Calculated properties

We ran r²SCAN + T-matrix and Boltzmann transport on hafnium on the carbon site in 4H-SiC (4H polytype, hexagonal (h) C site, charge +2, Hf relaxed off the site, like an interstitial beside a vacancy, no free-carrier scattering, averaged over directions) (remark: this method missed its lab check on dopants that give free carriers; the defect's scattering is probably a little low) and found that its κ_lat(300 K) at a defect concentration of 1×10¹⁷ cm⁻³ is 421 W/(m K), its kL (300 K, defect conc. 1e18 cm⁻³) is 375 W/(m K), its phonon thermal conductivity at 300 K and a defect density of 1 × 10¹⁹ cm⁻³ is 241 W/(m K) and its lattice thermal conductivity (LTC) with 1 × 10^20 defects/cm^3 at T = 300 K is 94.1 W/(m K).